| compound | space group | system | method | remark | result |
|---|---|---|---|---|---|
| Hf5IrGa2 | No. 69 | Zr_{Hf} defect (6-fold site), 1/20 substitution | optB88-vdW | - | DOS within ~0.4 eV of EF 1.025 states/eV per atom |
| Ir7Pt | No. 225 | neutral Va_{Ir} defect (next to 10 Ir and 2 Pt), 32 atoms per supercell | MS-B86bl | - | DOS within ~0.4 eV of EF 1.048 states/eV per atom |
| Ba2Pt3Ga | Pmm2 | Si substituting for Ga, 1 in 4 | r2SCAN+SOC | - | DOS within ~0.4 eV of EF 0.481 states/eV per atom |
| Mg4RhNi | No. 123 | - | rMGGAC | - | DOS within ~0.4 eV of EF 0.388 states/eV per atom |
| Mo5RuPtAl | No. 25 | - | SCAN+rVV10 | - | DOS within ~0.4 eV of EF 0.567 states/eV per atom |
| Y2Zn6Ge3 | No. 157 | - | DFT (LDA) | - | DOS within ~0.4 eV of EF 0.188 states/eV per atom |
| Hg2CuTi-type Mn2CoGe | - | - | WC | doubtful | DOS within ~0.4 eV of EF 0.775 states/eV per atom; spin polarization around the Fermi energy 64.41 %; highest spin magnetic moment among all atomic sites 2.628 μB |
| NbRh2Al3 | No. 123 | Sn_{Al} defect (8-fold site), 1/12 substitution | DFT-PBEsol | - | DOS within ~0.4 eV of EF 0.458 states/eV per atom |
| PdSe | P42/m | - | OFR2 | - | DOS within ~0.4 eV of EF 0.422 states/eV per atom |
| Nb4WC2N3 | No. 187 | Mo_{W} defect, 1/4 substitution | r2SCAN+SOC | - | DOS within ~0.4 eV of EF 0.325 states/eV per atom |
| AuCuIn | I4mm | Sn substituting for In, 11.1% Sn | DFT-r2SCAN | - | DOS within ~0.4 eV of EF 0.295 states/eV per atom |
| MgLa2Ni4Ge3 | No. 115 | neutral Ge_{i} defect, 30 atoms per supercell | DFT-PBEsol | doubtful: a label or description may not fit the structure that was computed | DOS within ~0.4 eV of EF 0.622 states/eV per atom |